DFT results

sodium gold fluoride Na2AuF8 (C2/m, No. 12) | DFT-r2SCAN | enthalpy of formation: -1.69 eV/atom
silver tin bromide Ag4SnBr6 (Cm, No. 8) | r2SCAN+rVV10 | enthalpy of formation: -0.51 eV/atom
strontium thorium niobium oxide SrThNb2O8 (I-4, No. 82) | DFT-r2SCAN | enthalpy of formation: -3.38 eV/atom
tantalum nickel vanadium sulfide TaNiVS4 (Imma, No. 74) | DFT-r2SCAN | enthalpy of formation: -1.03 eV/atom
Ba-Ag-Sn compound Ba2AgSn2 (C2/m, No. 12) | DFT-r2SCAN | enthalpy of formation: -0.65 eV/atom
C8H16Br4S2Te (P2_1/c, No. 14) | r2SCAN+rVV10 | enthalpy of formation: -0.21 eV/atom
Ca-Ir-Pd-Sn compound Ca2IrPdSn4 (Amm2, No. 38) | DFT-r2SCAN | enthalpy of formation: -0.65 eV/atom
Sc-Zr-Co compound ScZrCo2 (Fm-3m, No. 225) | DFT-r2SCAN | enthalpy of formation: -0.34 eV/atom
Rb2SnI2Br4 (I4/mmm, No. 139) | r2SCAN+rVV10 | enthalpy of formation: -1.26 eV/atom
rhodium tin silicide Rh4SnSi3 (Pm, No. 6) | DFT-r2SCAN | enthalpy of formation: -0.68 eV/atom
Nb-Pd-Al compound Nb2PdAl3 (P6_3/mmc, No. 194) | DFT-r2SCAN | enthalpy of formation: -0.64 eV/atom
Ra2OI2 (Ibam, No. 72) | r2SCAN+rVV10 | enthalpy of formation: -2.40 eV/atom
Hf2CoCuSn2 (P3m1) | DFT-r2SCAN | enthalpy of formation: -0.36 eV/atom
La6Ge3N2 (I4/mmm, No. 139) | DFT-r2SCAN | enthalpy of formation: -1.14 eV/atom
La-Mg-In compound La5MgIn6 (Immm, No. 71) | DFT-r2SCAN | enthalpy of formation: -0.56 eV/atom
thallium uranium oxide Tl2U2O7 (Imma, No. 74) | DFT-r2SCAN | enthalpy of formation: -2.67 eV/atom